Computed values

At the harmonic transition-state theory on r2SCAN+rVV10//rev-vdW-DF2 level, the reaction CH3CH(CH3)NC(CH3)(O)NCH(CH3)CH3* → iPr-amd* + O* on Cu(111) (iPr-amd: N,N'-diisopropylacetamidinate) (remark: the same calculation in rev-vdW-DF2 missed its lab check on barriers) shows a log10 k$_{fwd}$ (s⁻¹) at 200 °C of 12.3, a log10 k$_{fwd}$ (s⁻¹) at 300 °C of 12.4, a log10 k$_{fwd}$ (s⁻¹) at 400 °C of 12.4 and a log10 of the backward rate constant in site⁻¹ s⁻¹ at 300 °C and unit coverages of -0.5.
At the harmonic transition-state theory on rev-vdW-DF2 level, splitting of chemisorbed HCN into adsorbed CH and a nitrogen adatom on Si-terminated MoSi$_{2}$(112) with the tetragonal structure (remark: this method missed its lab check on barriers; the surface itself rearranges) shows a log10 k$_{fwd}$ (s⁻¹) at 200 °C of 2.5, a log10 k$_{fwd}$ (s⁻¹) at 300 °C of 4.4, a log10 k$_{fwd}$ (s⁻¹) at 400 °C of 5.7, a log10 of the backward rate constant in site⁻¹ s⁻¹ at 300 °C and unit coverages of -3.5 and a log10 of the reaction probability per gas-surface collision at 300 °C of 0.0.
According to harmonic transition-state theory on rev-vdW-DF2, the reaction Mo(Cp)* → Mo(cyclo[CCHCHCHCH])* + H* on Mo(321) (remark: this method missed its lab check on barriers) has a log10 k$_{fwd}$ (s⁻¹) at 200 °C of 9.5, a log10 k$_{fwd}$ (s⁻¹) at 300 °C of 10.2, a log10 k$_{fwd}$ (s⁻¹) at 400 °C of 10.7 and a log10 of the backward rate constant in site⁻¹ s⁻¹ at 300 °C and unit coverages of 4.6.
According to harmonic transition-state theory on r2SCAN+rVV10//rev-vdW-DF2, the reaction CH3C(C)CHCCH3* → CH3C(C)CHCCH2* + H* on Ru(0001) (remark: the same calculation in rev-vdW-DF2 missed its lab check on barriers) has a log10 k$_{fwd}$ (s⁻¹) at 200 °C of 10.4, a log10 k$_{fwd}$ (s⁻¹) at 300 °C of 10.9, a log10 k$_{fwd}$ (s⁻¹) at 400 °C of 11.3 and a log10 of the backward rate constant in site⁻¹ s⁻¹ at 300 °C and unit coverages of 7.3.